DFT results

Within DFT (r2SCAN), K3Li2AlF9 (P-3m1) is found to have a dNN(Al–F) of 1.81 Å, a dNN(Li–F) of 2.01 Å and a dNN(K–F) of 2.74 Å.
Within r²SCAN+rVV10, orthorhombic CsCuThSe₃ (Cmcm, orthorhombic) is found to have a dNN(Cu–Se) of 2.45 Å, a dNN(Th–Se) of 2.88 Å and a dNN(Cs–Se) of 3.58 Å.
Within r²SCAN+rVV10, triclinic C₈H₁₄AgNO₅S (P1̄, triclinic) is found to have a dNN(O–H) of 0.97 Å, a dNN(N–H) of 1.02 Å, a dNN(C–H) of 1.09 Å, a shortest C–C bond length of 1.39 Å, a dNN(O–S) of 1.46 Å and a dNN(Ag–N) of 2.18 Å.
tetragonal Zr₂AuGe₂ (P4/mbm, tetragonal) was studied in DFT (r2SCAN), where its shortest Ge–Ge bond length equals 2.46 Å, its dNN(Au–Ge) equals 2.70 Å and its dNN(Zr–Ge) equals 2.72 Å.
orthorhombic CeAc₃N₄ (Pmn2₁, orthorhombic) was studied in DFT (r2SCAN), where its dNN(Ce–N) equals 2.30 Å and its dNN(Ac–N) equals 2.59 Å.
KCdSbCl6 (P312) was studied in r²SCAN+rVV10, where its dNN(Cd–Cl) equals 2.63 Å, its dNN(Sb–Cl) equals 2.67 Å and its dNN(K–Cl) equals 3.09 Å.
TaNbPtAu (P4mm) was studied in DFT (r2SCAN), where its dNN(Ta–Pt) equals 2.71 Å and its dNN(Nb–Au) equals 2.78 Å.
Within DFT (r2SCAN), cubic MnNiCuAl (F4̄3m, cubic) is found to have a dNN(Mn–Cu) of 2.53 Å, a dNN(Mn–Ni) of 2.53 Å and a dNN(Ni–Al) of 2.53 Å.
trigonal NaTlTcBr₆ (P3̄1c, trigonal) was studied in r²SCAN+rVV10, where its dNN(Tc–Br) equals 2.52 Å, its dNN(Na–Br) equals 2.91 Å and its dNN(Tl–Br) equals 3.21 Å.
Within DFT (r2SCAN), tetragonal Mg₂PdIn₂ (I4/mmm, tetragonal) is found to have a dNN(Mg–Pd) of 2.73 Å and a shortest In–In bond length of 3.14 Å.
hexagonal La₃ZnAlS₇ (P6₃, hexagonal) was studied in DFT (r2SCAN), where its dNN(Al–S) equals 2.23 Å, its dNN(Zn–S) equals 2.24 Å and its dNN(La–S) equals 2.87 Å.
Within r²SCAN+rVV10, rhombohedral Tm₂GeI₂ (R3̄m, rhombohedral) is found to have a dNN(Tm–Ge) of 2.83 Å and a dNN(Tm–I) of 3.10 Å.
Within r²SCAN+rVV10, Sr2IrZn (R3m) is found to have a dNN(Ir–Zn) of 2.50 Å, a dNN(Sr–Ir) of 3.18 Å and a dNN(Sr–Zn) of 3.18 Å.
monoclinic NaGe (C2/c, monoclinic) was studied in DFT (r2SCAN), where its shortest Ge–Ge bond length equals 2.52 Å and its dNN(Na–Ge) equals 2.87 Å.
Within DFT (r2SCAN), Au2PdGa (P4/mmm) is found to have a dNN(Au–Ga) of 2.83 Å and a dNN(Au–Pd) of 2.83 Å.
Within DFT (r2SCAN), tetragonal CrMn₂Co (P4/mmm, tetragonal) is found to have a dNN(Mn–Co) of 2.50 Å and a dNN(Cr–Mn) of 2.57 Å.